* BiCuTe$_{2}$ [P3m1]: DFT-r2SCAN formation energy per atom -0.16 eV atom⁻¹; vs experimental value: BiCuTe2 (phase not stated): formation enthalpy = -61.3 kJ/mol (298 K, EMF)
* InOBr [Pmmn]: r²SCAN+rVV10 net spin moment 0.00 μB per atom
* LiSrSb [Pnma]: DD-RSH-CAM with spin-orbit coupling calculated energy band gap 1.13 eV
* Sm$_{4}$PdO$_{7}$ [P$\bar{1}$]: DFT-r2SCAN (remark: 4f levels left out) calculated energy band gap 1.43 eV
* B20 nickel monosilicide [P2$_{1}$3]: DFT-r2SCAN formation energy per atom -0.36 eV atom⁻¹; vs experimental value: NiSi (Pnma): formation enthalpy = -20.6 kcal/mol (298 K)
* Pb$_{2}$Mn$_{2}$CrO$_{9}$ [P$\bar{1}$]: r²SCAN+U (remark: the magnetic order is undecided) max. atomic moment 2.60 Bohr magnetons, μ$_{0M}$ 0.38 T, energy of the lowest non-ferromagnetic order relative to the ferromagnetic state 0.0 meV per magnetic atom
* Zn2TeS [I-42d]: HSEsol, of the electrons alone, at long wavelengths optical anisotropy Δn 0.015, index of refraction 2.549
* ZnSiAsP [I2$_{1}$2$_{1}$2$_{1}$]: DD-RSH-CAM with spin-orbit coupling calculated E$_{g}$^dir − E$_{g}$ (DD-RSH-CAM) 0.03 eV
* Sc$_{8}$N$_{5}$ [R$\bar{3}$m]: linear response in r²SCAN λ$_{ep}$ 0.33
* BaCu$_{4}$As$_{2}$ [R$\bar{3}$m]: rev-vdW-DF2 net spin moment 0.00 μB per atom
* Gd$_{3}$ScO$_{6}$ [Cmc2$_{1}$]: r²SCAN+rVV10, with HSE06's ε∞ largest squared coupling factor of the longitudinal thickness mode 0.6 %, g$_{33}$,max 27.3 mV m/N, maximum piezoelectric energy-harvesting FOM (e$_{31}$,f)²/(ε_0ε_r) 2.3 GPa, maximum thickness-shear electromechanical coupling coefficient k² 2.5 %
* Li$_{2}$Mg$_{3}$Ti$_{6}$O$_{16}$ [P2$_{1}$]: DFT-r2SCAN crystallographic density D$_{x}$ 3.54 g/cm³, ΔE vs. competing phases 19 meV atom⁻¹, cohesive energy 6.19 eV atom⁻¹